{"compound": "baddeleyite-type HfO2", "system": "vanadium-on-hafnium substitution, N↑ − N↓ equivalent to 1 μB at q = +2 and 0 μB at q = +1", "method": "r²SCAN", "remark": "the same atoms are lower as another defect; one charge would lose its carrier to a band; such values missed their lab check", "accepting-mode phonon energy ħΩ for charge state +2, along the +2/+1 configuration coordinate [meV]": 22, "structural relaxation energy of the q = +1 state from the atomic positions of the q = +2 state [eV]": 1.02, "dimensionless Huang–Rhys coupling constant S for the defect relaxing in charge state +1 from its charge +2 geometry": 32, "accepting-mode phonon energy ħΩ for charge state +1, along the +2/+1 configuration coordinate [meV]": 26, "emission linewidth at 0 K for electron capture by the +2 charge state [eV]": 0.49}
{"compound": "Al_4 cluster on the clean InP(110) surface", "system": "lowest-energy flat-lying configuration", "method": "r²SCAN+rVV10", "remark": "may include a change of the surface itself; the flat form isn't level", "minimum Al-Al interatomic distance in the cluster [angstrom]": 2.57, "min. distance to a surface phosphorus atom [angstrom]": 2.41, "Bader net charge on the supported cluster (positive = electron-deficient) [e]": 2.75, "cluster net spin magnetic moment from Hirshfeld analysis [μ_B]": 0.0, "adhesion energy relative to the free cluster frozen in its supported geometry (positive = bound) [eV]": 6.86}
{"compound": "non-crystalline Si3N4 with 4.3 surface NH2 and 4.3 surface NH per square nanometer", "system": "tricarbonyl(cycloheptatriene)molybdenum adsorbed, 1.16 nm² supercell", "method": "rev-vdW-DF2//r²SCAN+rVV10", "remark": "not checked against measurements; one patch of a glass that a learned potential made; the slab has a lower form", "molecular adsorption energy (negative if bound) [eV]": -0.79}
{"compound": "protolytic elimination of HCl from SiCl4 + HCOOH to form SiCl3OCHO in the gas phase", "method": "PW6B95-D3(BJ)//ωB97X-D3(BJ)", "remark": "the same calculation in ωB97M-V missed its lab check on activation energies", "activation enthalpy ΔH‡ at 298 K for the singlet pathway from isolated reactants [kJ mol⁻¹]": 75.4}
{"compound": "bixbyite In2O3", "space_group": "Ia-3", "system": "H migration by the interstitial mechanism, path: the lowest for long-range travel, charge +1", "method": "GGA-PBEsol", "remark": "not checked against measurements", "lowest principal value of the elastic dipole difference, saddle point minus orientation-averaged ground state (positive = expansive) [eV]": -1.2, "intermediate principal component of the activation elastic dipole, saddle point minus orientation-averaged ground state (positive if it expands the crystal) [eV]": 1.1, "largest principal value of the saddle-point elastic dipole tensor relative to the orientationally averaged ground-state dipole tensor (positive for lattice expansion) [eV]": 5.0}
{"compound": "amorphous InGaZnO4 of low density (5.53 g/cm³)", "system": "O atom (bonded to 2 In and 1 Zn at 1.84 to 2.14 Å), defect-free, quenched sample 3", "method": "LAK on r²SCAN geometries", "remark": "such values missed their lab check; a learned potential made the glass", "electric quadrupole coupling constant C_Q of the O-17 nucleus [MHz]": 4.61}
{"compound": "zinc blende SiGe", "space_group": "F-43m, No. 216", "system": "chromium-on-silicon substitution (CrSi), ordered alloy, lowest-energy configuration for each charge state", "method": "DD-r²SCAN", "remark": "not checked against measurements", "lowest eigenvalue of the elastic dipole tensor in charge state -1, with the Fermi level at the VBM (positive for lattice expansion) [eV]": -0.5, "elastic dipole tensor, middle principal component, q = -1, EF at VBM, positive if the defect expands the lattice [eV]": 0.3, "highest elastic dipole principal value for the defect with charge -1, Fermi level at the top of the valence band (expansion positive) [eV]": 8.5}
{"compound": "isolated Mn⁰–Sn⁰ atom pair", "system": "energies in the center-of-mass system, classical scattering by the repulsive branch of the lowest state identified", "method": "scalar-relativistic MP2", "remark": "not checked against measurements; less sure, as one determinant describes the pair poorly", "cross section for momentum transfer at an energy of 100 eV [Å²]": 4.52, "cross section for momentum transfer at an energy of 300 eV [Å²]": 2.77}
{"compound": "Cu substituting for Al at the Σ5 (310)[001] symmetric tilt grain boundary in L12 Al3Sc", "system": "substituting for Al 1.8 Å from the boundary plane, one solute atom per 1.06 nm²", "method": "r²SCAN", "remark": "not checked against measurements", "ΔE_seg from a substitutional site in bulk Al3Sc (negative = attractive) [eV]": -0.16}
{"compound": "gas-phase reaction YCp2(NMe2) → YCp2 + NMe2", "method": "a collision-limit estimate on ωB97M(2)//PBE0-D3(BJ)", "remark": "not checked against measurements", "upper bound on log10(k∞/s⁻¹) at 200 °C": -18.7, "upper bound on log10(k∞/s⁻¹) at 300 °C": -11.9, "upper bound on log10(k∞/s⁻¹) at 400 °C": -7.2}
{"compound": "amorphous In-Zn oxide (In:Zn = 1:1)", "system": "O atom (bonded to 3 In and 1 Zn; 2.82 Å from the defect) at an O vacancy holding one H (charge +1; as H on metal; the missing O was bonded to 3 In and 1 Zn; nearest metals Zn at 1.9 Å, In at 2.2 Å, In at 2.6 Å, In at 2.7 Å and Zn at 2.7 Å)", "method": "LAK on r²SCAN geometries", "remark": "such values missed their lab check; a learned potential made the glass; the sign means little, as η is near 1", "electric quadrupole coupling constant C_Q of the O-17 nucleus [MHz]": -3.21}
{"compound": "bare Mo(110) surface", "system": "reaction MoO2Cl2 → MoO2Cl* + Cl* at a full inhibitor layer of hexamethyldisilazane (bound by SiMe3(NHSiMe3) → SiC3H10N* + SiC3H9*; 1.3 per nm²), 1.54 nm² supercell", "method": "optB88-vdW//r²SCAN+rVV10", "remark": "not checked against measurements; the inhibitors move aside, over an unknown barrier", "reaction energy to the adsorbed products, relative to the separated reactants [eV]": -3.67}
{"compound": "cyclo[C(CH(CH3)2)CHCC(CH3)(O)CHCH](ads) + O(ads) → cyclo[C(CH(CH2)(CH3))CHCC(CH3)(O)CHCH](ads) + OH(ads) on Ru(10-15)", "method": "optB88-vdW//rev-vdW-DF2", "remark": "the same calculation in rev-vdW-DF2 missed its lab check", "barrier height from the separately adsorbed reactants [eV]": 1.45}
{"compound": "orthorhombic Sn5Rh3Y2", "space_group": "Cmc2_1, No. 36", "system": "DFT-r2SCAN optimised structure, a0 < c0 < b0", "method": "HSE06", "ballistic-limit conductance per cross-sectional area, current crossing the (111) plane [×10¹⁵ S/m²]": 0.473}
{"compound": "ethylenediamine-assisted hydrolysis of the Ge–Si bond in GeH2(SiH3)-SiH3 (SiGe cluster model) in aqueous solution", "system": "direct reaction in 1 M etchant without forming an adduct, 3 extra explicit solvent waters", "method": "r²SCAN-D4/SMD//B3LYP-D4", "remark": "this method missed its lab check", "free energy of the pre-reaction complex with respect to the isolated reactants at 25 °C [kJ mol⁻¹]": 23.6, "relative Gibbs energy ΔG of the intermediate (bond cleaved, incoming group bound to the central atom, 25 °C, separated reactants as zero) [kJ mol⁻¹]": 131.7, "relative free energy of the second transition structure (H transfer) at 25 °C, with the sum of the isolated reactants set to zero [kJ mol⁻¹]": 125.5, "free energy of the product complex with respect to the isolated reactants at 25 °C [kJ mol⁻¹]": 36.4}
{"compound": "pristine Rh(111)", "system": "surface Rh atom (bonded to 9 Rh, and to O of the adsorbate; 0.1 Å above the adsorbate-free surface's top heavy atom; one of 6 alike) beside reacted O3 (split into O (on Rh) and O2 (on Rh)), adsorbed at an areal density of 1.01/nm²", "method": "RPBE ΔSCF on r²SCAN+rVV10 geometries", "remark": "other products may be lower", "rhodium 3d5/2 electron binding energy below the Fermi level after calibration against a single experimental peak [eV]": 307.05, "Rh 3d5/2 relative binding energy (substrate line set to zero) [eV]": -0.17}
{"compound": "amorphous In-Ga oxide (In:Ga = 1:2)", "system": "Ga atom (bonded to 4 O; 3.70 Å from the defect) at an O vacancy holding one H (charge +1; as H on metal; the missing O was bonded to 1 In and 2 Ga; nearest metals Ga at 1.9 Å, Ga at 2.0 Å, In at 2.3 Å, In at 3.3 Å and Ga at 3.5 Å)", "method": "r²SCAN", "remark": "not checked against measurements; a learned potential made the glass; without the cell's charged background, about 0.2 eV higher per unit of positive charge; with the core hole its sign may differ", "initial-state Ga 1s binding energy relative to the average for gallium in the defect-free film [eV]": 0.35, "Ga 1s binding energy shift without final-state effects, relative to the same atom in the absence of the defect [eV]": 0.09}
{"compound": "amorphous mixed oxide of indium, gallium and zinc in the atomic proportions 1:1:2", "system": "O atom (of a hydroxyl; neighbours Zn at 2.06 Å (which has 5 O), Zn at 2.12 Å (5 O), In at 2.20 Å (5 O); H at 0.995 Å; 1.0 Å from the defect) at interstitial H (charge -1; as a hydroxyl; nearest metals In at 2.5 Å, In at 2.6 Å, Zn at 2.6 Å, Zn at 2.8 Å and In at 2.9 Å)", "method": "HSE06 on r²SCAN geometries", "remark": "such values missed their lab check; a learned potential made the glass; metals trap two of the electrons, and in HSE06 such forms are almost never as stable as charge +1", "electric quadrupole coupling constant C_Q of the O-17 nucleus [MHz]": -4.50, "asymmetry ηQ of the quadrupole coupling tensor": 0.78}
{"compound": "cubic Ta", "space_group": "Im-3m, No. 229", "system": "under uniaxial compression along [111], all other stress components relaxed", "method": "r²SCAN", "remark": "past the first instability in r2SCAN", "transverse strain perpendicular to the loading direction and to [1-10] at 10% compressive strain [%]": 4.1, "transverse strain perpendicular to the loading direction and to [1-10] at 12% compressive strain [%]": 5.0, "transverse strain perpendicular to the loading direction and to [1-10] at 14% compressive strain [%]": 5.7, "transverse strain perpendicular to the loading direction and to [1-10] at 16% compressive strain [%]": 6.3, "transverse strain perpendicular to the loading direction and to [1-10] at 18% compressive strain [%]": 7.1, "transverse strain perpendicular to the loading direction and to [1-10] at 20% compressive strain [%]": 7.6}
{"compound": "reaction Ta(N(CH3)2)5(g) + 4 SiH2I2(g) → TaSi2(s) + 2 SiI4(g) + 5 HCN(g) + 13/2 H2(g) + 5 CH4(g)", "method": "RPBE//rev-vdW-DF2", "remark": "this method missed its lab check, putting depositions too far uphill", "ΔEel for the reaction [eV]": 3.48, "reaction Gibbs energy at 200 °C with all gaseous species at partial pressures of 1 bar [eV]": -6.57, "reaction Gibbs energy at 300 °C with all gaseous species at partial pressures of 1 bar [eV]": -8.37, "reaction Gibbs energy at 400 °C with all gaseous species at partial pressures of 1 bar [eV]": -10.18}
{"compound": "β-Ga2O3 (C2/m) with Nb on 8.33% of the Ga sites (3.2×10²¹ cm⁻³)", "system": "periodic array of neutral dopants, site beside 6 O, at the undoped r2SCAN lattice, site symmetry m, no spin-orbit coupling", "method": "TASK on r²SCAN geometries", "remark": "not checked against measurements; dopant states pin the Fermi level, so the carrier count is an estimate", "calculated mean energy of the majority-spin Nb d level in the gap (above the valence band edge) [eV]": 3.97, "calculated bottom of the majority-spin Nb d level in the gap (above the valence band edge) [eV]": 3.84, "calculated top of the majority-spin Nb d level in the gap (above the valence band edge) [eV]": 4.07, "filling of the majority-spin Nb d level in the gap [%]": 100, "share on Nb of the majority-spin Nb d level in the gap [%]": 82}
{"compound": "reactant complex of the gas-phase abstraction Ir(EtCp)(cod) + OH → Ir(cyclo[C(CHCH3)CHCHCHCH])(cod) + H2O", "system": "doublet; cod: 1,5-cyclooctadiene", "method": "ωB97M-V//ωB97X-D3(BJ)", "remark": "not checked against measurements", "298 K enthalpy referenced to the isolated reactants [kJ mol⁻¹]": -89.8}
{"compound": "cubic BAs", "system": "interstitial silicon atom (Si_i), each chemical potential set to the energy per atom of the pure element", "method": "rev-vdW-DF2 with HSE06 band edges", "remark": "a lower state may be missing; not checked against measurements", "defect formation energy with EF halfway between the VBM and CBM [eV]": 7.55, "equilibrium charge state for a mid-gap Fermi level [e]": 2}
{"compound": "gaseous InHBr2⁺", "system": "doublet, cation of: dibromohydridoindium", "method": "ωB97X-D3(BJ)", "r(In-H) [angstrom]": 1.659, "center–ligand internuclear distance R(In–Br) [angstrom]": 2.488, "bromine–indium–bromine angle [°]": 72, "angle Br-In-H [°]": 144}
{"compound": "clean C54-TiSi2(001) slab", "system": "surface Ti atom (bonded to 8 Si, and to C of the adsorbate; level with the adsorbate-free surface's top heavy atom) beside intact adsorbed C2H6, adsorbed at an areal density of 0.64/nm²", "method": "PBEsol ΔSCF on r²SCAN+rVV10 geometries", "remark": "its lab check passed, but had no case like this; the thin slab distorts; the surface is metastable, as it has a lower form; its calibration, in a metal, may not carry over", "titanium 2p3/2 electron binding energy below the Fermi level after calibration against a single experimental peak [eV]": 453.86}
{"compound": "TS of the addition reaction WOCl4(g) + SiH2Cl2(g) → W(SiH2ClO)Cl5(g)", "system": "S = 0 pathway", "method": "ωB97X-D3(BJ)", "imaginary-mode wavenumber (magnitude) [cm-1]": 168, "Hirshfeld partial charge summed over the first reactant's atoms [e]": 0.00}
{"compound": "N-site vacancy defect within a 180° ferroelectric domain wall lying in the (10-10) plane of wurtzite AlN", "system": "zigzag wall with the IDB* structure, biaxial strain ⊥ c = +2%, q = +1, wall area 93 Å²/defect", "method": "PBEsol on r²SCAN+rVV10 geometries", "remark": "not checked against measurements; uncorrected for its images' field, which can attract the wall", "binding energy between defect and domain wall, Eb > 0 for attraction [eV]": 0.168, "absolute value of the defect energy difference between the two domains [eV]": 0.000}
{"compound": "pristine p(2×2)-reconstructed Si(100) with buckled dimers", "system": "Cl atom (bonded to Si of the surface; one of 2 alike) of reacted MoOCl4 (split into Cl2MoO (on Si) and 2 × Cl (on Si)), adsorbed at an areal density of 0.85/nm²", "method": "HSE06 ΔSCF on r²SCAN+rVV10 geometries", "remark": "its lab check passed, but had no case like this; other products may be lower", "Cl 2p3/2 XPS binding energy referred to the vacuum level of the surface before adsorption and calibrated to a single measured peak [eV]": 203.95}
{"compound": "ligand exchange [Hg(H2O)6]²⁺ + C3H3N2⁻ ⇄ [Hg(C3H4N2)(OH)(H2O)]⁺ + 4 H2O in aqueous medium", "system": "ligand, in any protonation state: pyrazole", "method": "ωB97M-V/C-PCM//B3LYP-D4 with no outer waters", "remark": "the same calculation in ωB97M-V/SMD missed its lab check", "log₁₀ K_bind (25 °C)": 28.2}
{"compound": "corundum (Al2O3)", "system": "phosphorus-on-aluminum substitution (PAl)", "method": "DD-RSH-CAM", "remark": "a further charge may be stable", "q_max (stable charge states) [e]": 2, "minimum stable charge state [e]": -4}
{"compound": "α-cristobalite SiO2 (101) with a trimethylsiloxy grafting density of 2.4 nm⁻² and a surface OH density of 2.4 nm⁻²", "system": "C atom (bonded to 2 H, C and Al; C-C 1.53 Å, C-Al 1.98 Å) of intact adsorbed AlEt3, adsorbed at an areal density of 0.61/nm²", "method": "r²SCAN ΔSCF on r²SCAN+rVV10 geometries", "remark": "not checked against measurements; one of several forms of this termination", "C 1s binding energy shift relative to C bonded to 2 H, C and Al in gas-phase triethylaluminum [eV]": -1.48, "initial-state part of the C 1s shift (relative to C bonded to 2 H, C and Al in gaseous AlEt3) [eV]": -0.56, "final-state (screening) part of the C 1s shift (relative to C bonded to 2 H, C and Al in gaseous AlEt3) [eV]": -0.92}
{"compound": "O vacancy in amorphous In–Ga–Zn–O with a cation ratio In:Ga:Zn of 4:2:3", "system": "averaged across sites", "method": "HISS + transition-state theory with r²SCAN prefactors", "remark": "a learned potential made the glass; not checked against measurements", "log10 of the vacancy jump rate in Hz at 100 °C, lowest-barrier jump, charge state +2": 4.7, "log10 of the vacancy jump rate in Hz at 250 °C, lowest-barrier jump, charge state +2": 7.1, "log10 of the vacancy jump rate in Hz at 400 °C, lowest-barrier jump, charge state +2": 8.5}